Calculated properties

1. BaMo2TeO9 (space group P21): r²SCAN D_calc 5.41 g/cc, energy relative to competing phases 2 meV/atom, cohesive energy (E_coh) 5.31 eV/atom